formula  space group  functional  static dielectric constant
SrRu$_2$O$_6$  P$\bar{3}$1m, no. 162  PBEsol+U  19